| Compound | System | Theory | Remark | Result |
|---|---|---|---|---|
| F_O in amorphous In-Ga-Zn-O (In:Ga:Zn = 5:1:3) | on a fourfold-coordinated O site with Zn (1.91, 1.98 Å) and In (2.16, 2.23 Å) neighbors in the defect-free host | r2SCAN meta-GGA | a learned potential made the glass; not checked against measurements; one site in one model; in a larger cell the conduction band may take its electrons | transition level below conduction band (+1/-1) -1.66 eV |
| gas-phase dissociative electron attachment e⁻ + VCl3(SMe) → VCl2(SMe) + Cl⁻ | - | ωB97M-V//ωB97X-D3(BJ) | not checked against measurements | thermochemical threshold energy at 0 K -0.45 eV |
| Al2O3 on As-terminated In0.5Ga0.5As(001) | As atom (bonded to 1 Al at 2.44 Å, 1 As at 2.49 Å, 1 Ga at 2.59 Å and 1 In at 2.70 Å; 4.8 Å from the defect's centre; 1.1 Å into the In0.5Ga0.5As from the interface) at a regular As-As bond with added H (charge +1; 1.4 Å into the In0.5Ga0.5As from the interface) in a stack | HSE06 ΔSCF | atoms' shifts narrowly missed their lab check; one small model of the interface; the alloy is an ordered stand-in | core-level As 3d binding-energy shift (relative to the same atom without the defect) 1.12 eV |
| amorphous-phase In₂O₃ | O atom (bonded to 3 In at 2.04 to 2.08 Å), no defects, quench #3 | LAK on r2SCAN geometries | such values missed their lab check; a learned potential made the glass | quadrupole coupling C_Q of ¹⁷O 5.25 MHz |
| a free-standing (110) film of 4 cation layers cut from tetragonal (P42/nmc) HfO2 | indexed on a 3.6 × 3.6 × 5.2 Å cell, bare, held to its symmetry | LDA on r2SCAN+rVV10 geometries | not checked against measurements; keeps its phase only while its symmetry is held | surface energy (mean of both faces) 2.47 J/m²; energy relative to the bulk monoclinic (P21/c) phase 1116.3 meV per cation; magnitude of the difference between its faces' vacuum levels 0.00 eV |
| α-cristobalite SiO2(101) with 4.9 single silanols per nm² | O atom (in a molecule with no bond to the surface; bonded to H and O; accepting an H bond from O) of intact adsorbed H2O2, coverage 0.61 per nm² | r2SCAN ΔSCF on r2SCAN+rVV10 geometries | its lab check passed, but had no case like this | initial-state part of the O 1s shift (relative to the substrate's own line) 2.36 eV |
| gaseous TiCp(NMe2)3 | name: (cyclopentadienyl)tris(dimethylamido)titanium | ωB97X-D3(BJ) | - | zero-point energy 9.067 eV |
| amorphous InGaZnO4 | O atom (bonded to 1 In and 2 Zn; 3.98 Å from the defect) at interstitial H (charge +1; as a hydroxyl; nearest metals In at 2.6 Å, In at 2.6 Å, In at 2.8 Å, Ga at 3.3 Å and In at 3.3 Å) | r2SCAN meta-GGA | such values missed their lab check; a learned potential made the glass | quadrupole coupling C_Q of ¹⁷O 4.97 MHz; field-gradient asymmetry η 0.27 |
| clean Si(100)-p(2×2) surface with asymmetric dimers | O atom (bonded to C and Al, and to Si of the surface) of intact adsorbed AlMe2(OiPr), adsorbate coverage of 0.85 per nm² | HSE06 ΔSCF on r2SCAN+rVV10 geometries | not checked against measurements; at best metastable, as a reacted form is lower | core-level O 1s binding-energy shift (relative to O bonded to C and Al in gaseous AlMe2(OiPr)) 0.78 eV |
| reaction Ru(PhEt)(chd)(g) + 5/2 CH3OH(g) → Ru(s) + 7 C2H4(g) + 5/2 CO(g) | PhEt: ethylbenzene, chd: 1,3-cyclohexadiene | RPBE//rev-vdW-DF2 | this method missed its lab check, putting depositions too far uphill | electronic reaction energy 3.69 eV; reaction free energy with each gas at 1 bar (200 °C) -1.75 eV; reaction free energy with each gas at 1 bar (300 °C) -2.75 eV; reaction free energy with each gas at 1 bar (400 °C) -3.75 eV |
| 2×1-reconstructed Ge(100) with both atoms of each dimer terminated by one H apiece | reaction Ge-H* + SiH4 → Ge-SiH3* + H2, A = 1.28 nm² per cell | optB88-vdW//r2SCAN+rVV10 | r2SCAN+rVV10 missed its lab check on barriers; other bonds change too | activation barrier (from the adsorbed state) 1.57 eV; transition-state energy (relative to the separated reactants) 1.31 eV |
| bare Mo(110) | MoCl5 adsorbed on a full inhibitor layer of thiophene (bound by thiophene → C4H4S*; 2.6 per nm²), 1.54 nm² cell, gas at 10 Pa | transition-state theory on optB88-vdW//r2SCAN+rVV10 | not checked against measurements; with estimated vibrations | log10 of the equilibrium fractional coverage by the intact molecule, ignoring reactions (400 °C) 0.0 |
| face-centered cubic iridium | substitutional W atom (W_Ir) | RPBE | the same calculation in PBEsol missed its lab check | isotropic principal value of the elastic dipole (positive if it expands the crystal) 2.8 eV |
| β-Si₃N₄(0001) surface with 6.0 NH₂ and 6.0 NH groups per nm² | N atom (in CH5GaN; bonded to 2 H and Ga; accepting 2 H bonds from N, donating an H bond to N) of the adsorbed product of the step N-GaMe2* + NH3 → N-GaMe(NH2)* + CH4 (earlier: GaMe3 binds at N-H and loses Me as CH4), adsorbate coverage of 0.67 per nm² | r2SCAN ΔSCF on r2SCAN+rVV10 geometries | not checked against measurements; the product may have lower forms | core-level N 1s binding-energy shift (relative to N bonded to 3 H in gaseous NH3) -4.29 eV; initial-state part of the N 1s shift (relative to N bonded to 3 H in gaseous NH3) -1.51 eV; final-state (screening) part of the N 1s shift (relative to N bonded to 3 H in gaseous NH3) -2.78 eV |
| interstitial H near the interface of orthorhombic Hf0.5Zr0.5O2(100) on amorphous SiO2 | 4.1 Å into the orthorhombic Hf0.5Zr0.5O2 from interface 2, bonded to 1 O at charge +1, bonded to 1 Hf + 2 Zr at charge -1 | HSE06 hybrid DFT | one site in one model | net spin moment (charge state -1) 0.00 μB; length of the H atom's shortest bond, to Hf (charge state -1) 1.976 Å; intrinsic atomic orbital (IAO) charge of the H atom (charge state -1) -0.25 e |
| Pt(111) with adsorbed CH₃N(CH)N | - | rev-vdW-DF2 | - | net Bader charge on the adsorbate -0.09 e; work function change on adsorption (one adsorbate per 1.29 nm²) -1.07 eV; highest harmonic wavenumber of the adsorbate 3085 cm-1 |